First-principles data

formula & symmetry & system & theory & remark & formation energy [eV] \\
\hline
PdSn$_{2}$ & #225 & neutral Sn antisite on the Pd site, 24-atom cell, Sn-rich & HSE06 & doubtful: it includes the strain energy of another functional's geometry & 1.47 \\
Co$_{4}$B$_{3}$ & #15 & neutral Co-site vacancy (site 1 of 2), 42-atom cell, B-rich & PBEsol & - & 1.19 \\
Mg3Y3PtCuAl & P3 & neutral Y vacancy, 27-atom cell, from the pure elements & optB88-vdW & doubtful: it includes the strain energy of another functional's geometry & 2.72 \\
Ca$_{3}$Hf$_{2}$ZrAs$_{6}$ & #12 & neutral Ca-site vacancy (site 1 of 2), 36-atom cell, from the pure elements & MS-PBEl & doubtful: it includes the strain energy of another functional's geometry & 3.93 \\
Hf$_{3}$FeCo$_{2}$ & #164 & neutral Co antisite on the Hf site (next to 4 Co and 4 Fe), 36-atom cell, from the pure elements & r2SCAN & - & 1.59 \\
V$_{11}$Fe & #12 & neutral vanadium-site vacancy (site 4 of 5), 24-atom cell, Fe-rich & HSE06 & doubtful: it includes the strain energy of another functional's geometry & 3.56 \\
Sc$_{3}$PdAg$_{2}$ & #123 & neutral Pd antisite on the Sc site (14-fold site), 24-atom cell, from the pure elements & optB88-vdW & doubtful: it includes the strain energy of another functional's geometry & 0.11 \\
Sr2LaRh4Sb3 & P-4m2 & neutral Sb vacancy (4-fold site), 30-atom cell, from the pure elements & OFR2 & doubtful: it includes the strain energy of another functional's geometry & 3.24 \\
WMo$_{5}$C$_{3}$ & #8 & neutral C-site vacancy (next to 4 Mo and 2 W), 36-atom cell, from the pure elements & r²SCAN+SOC & doubtful: it includes the strain energy of another functional's geometry & 0.44 \\
Na$_{2}$NiH$_{4}$ & #139 & neutral interstitial Li, 35-atom cell, from the pure elements & HSE06 & doubtful: it includes the strain energy of another functional's geometry & 1.46 \\
In$_{2}$GaAlSb$_{4}$ & #115 & neutral Al-site vacancy, 32-atom cell, from the pure elements & r2SCAN & doubtful & 2.42 \\
Ba5Au2O8 & I4/mmm & neutral O interstitial, 30-atom cell, from the pure elements & r²SCAN+rVV10 & doubtful: it includes the strain energy of another functional's geometry & 0.50 \\